Calculations on the V_C–P_Si complex in 4H-SiC (lowest-energy configuration for each charge state) with DD-r2SCAN (remark: not checked against measurements) yield a relaxation volume in charge state 0 of -2.0 Å³, a formation energy sensitivity to equibiaxial tensile strain in the (001) plane for the defect with charge 0, ∂E_form/∂ε of 242 meV/%, a lowest slope of formation energy vs. tensile strain among defect orientations, uniaxial stress along [100], charge 0 of 45 meV/% and a highest slope of formation energy vs. tensile strain among defect orientations, uniaxial stress along [100], charge 0 of 200 meV/%.

With DD-r2SCAN, we obtain for the O_As–As_Ga complex in GaAs (lowest-energy configuration for each charge state) an Ω_rel for q = -1 with E_F at the valence-band maximum of -13.6 Å³, a relaxation volume at charge -1, Fermi level at the bottom of the conduction band of -31.8 Å³, a lowest (most negative or least positive) strain derivative of the formation energy among defect orientations, (001) biaxial tension, charge state -1, Fermi level at the valence band maximum of 13 meV/%, an upper bound over defect orientations of the formation energy change per unit tensile biaxial strain in the (001) plane, charge -1, Fermi level at VBM of 191 meV/%, a strain derivative of the defect formation energy for uniaxial stress along [110] (tensile strain positive), charge state -1, E_F at the VBM, minimum over defect orientations of -20 meV/% and a max. dE_f/dε over orientations (uniaxial stress ∥ [110], tensile ε > 0, q = -1, E_F = E_VBM) of 147 meV/%.

With RPBE, we obtain for Si_Co in fluorite-type CoSi2 (Fm-3m) (remark: not checked against measurements) a V_rel of 7.7 Å³, a strain derivative of the formation energy under tensile biaxial strain in the (001) plane of -62 meV/% and a formation energy change per unit tensile strain under [100] uniaxial stress of -19 meV/%.

With r²SCAN, we obtain for H interstitial migration in TiAlN2 (I41/amd) (highest-energy transition state of (001) in-plane migration, H with 1 N and 2 Ti neighbors) (remark: rough, from a coarse k-mesh) a V_rel of 3.3 Å³.

With r²SCAN, we obtain for the H_i–C_O complex in corundum (Al2O3) (lowest-energy configuration for each charge state) (remark: not checked against measurements) a relaxation volume in charge state 0 of 6.5 Å³.

Calculations on Si on Al's site in CuAl (C2/m) (the 2d Al site, cell with β = 125°) with r²SCAN yield a relaxation volume in a 240-site supercell of -2.3 Å³, a minimum interatomic distance between the defect atom and Cu of 2.33 Å and a Bader net charge of the silicon atom forming the defect of -0.48 e.

With HSE06, we obtain for the F_O–Al_Hf complex in HfZrO4 (Pc) (alloy with ordered site occupancies, energetically preferred defect structure taken separately for each charge) (remark: not checked against measurements) an Ω_rel for q = -1 with E_F at the valence-band maximum of 1.0 Å³ and a relaxation volume at charge -1, Fermi level at the bottom of the conduction band of -0.7 Å³.

With HSE06, we obtain for interstitial H in rutile GeO2 (P42/mnm) (in the lowest form on its migration path) (remark: not checked against measurements) an Ω_rel for q = +1 with E_F at the valence-band maximum of 3.1 Å³ and a relaxation volume at charge +1, Fermi level at the bottom of the conduction band of 11.6 Å³.

Calculations on the Ti_Al–C_N complex in AlN (lowest-energy configuration for each charge state) with DD-r2SCAN (remark: not checked against measurements) yield a relaxation volume in charge state 0 of 5.9 Å³, a formation energy sensitivity to equibiaxial tensile strain in the (001) plane for the defect with charge 0, ∂E_form/∂ε of -190 meV/% and a strain derivative of the defect formation energy under uniaxial tension along [100], charge state 0 of -67 meV/%.

With PBEsol, we obtain for V_Cu in θ-CuAl2 (I4/mcm) (remark: not checked against measurements) a V_rel of -5.7 Å³, a strain derivative of the formation energy under tensile biaxial strain in the (001) plane of 51 meV/% and a formation energy change per unit tensile strain under [100] uniaxial stress of 17 meV/%.

Calculations on C_i in A-La2O3 (most stable configuration on the diffusion path) with HSE06 (remark: a rival form or path lies close; not checked against measurements) yield an Ω_rel for q = -2 with E_F at the valence-band maximum of 20.7 Å³ and a relaxation volume at charge -2, Fermi level at the bottom of the conduction band of 19.0 Å³.

Calculations on Zn_Nb in Nb (Im-3m) with r²SCAN yield a relaxation volume in a 216-site supercell of -3.9 Å³, a minimum interatomic distance between the defect atom and Nb of 2.87 Å and a Bader net charge of the zinc atom forming the defect of -0.71 e.

With r²SCAN, we obtain for the N_O–As_Si complex in α-quartz SiO2 (lowest-energy configuration for each charge state) (remark: not checked against measurements) an Ω_rel for q = +1 with E_F at the valence-band maximum of -3.3 Å³ and a relaxation volume at charge +1, Fermi level at the bottom of the conduction band of 11.6 Å³.

Calculations on chlorine substituting for aluminum in hexagonal Al5W (P6_322, no. 182) (the 2b Al site) with r²SCAN yield a relaxation volume in a 216-site supercell of 6.6 Å³, a minimum interatomic distance between the defect atom and Al of 2.55 Å and a displacement of the Cl defect atom from its site center of 0.43 Å.

Calculations on the V_Mo–W_Mo complex in Mo (most stable configuration on the diffusion path) with r²SCAN (remark: a rival form or path lies close; the same calculation in PBEsol missed its lab check) yield a V_rel of -5.3 Å³.

Calculations on Au_Ta in theta-TaN with RPBE (remark: not checked against measurements) yield a V_rel of 4.1 Å³, a strain derivative of the formation energy under tensile biaxial strain in the (001) plane of -214 meV/% and a formation energy change per unit tensile strain under [100] uniaxial stress of -76 meV/%.